Calculated properties

L12 VPd₃ by r2SCAN-L (remark: not the ground state) → density of states within about 0.4 eV of the Fermi energy 0.954 states/eV per atom, spin polarization P close to the Fermi level 68.75 %, highest spin magnetic moment among all atomic sites 1.435 μ_B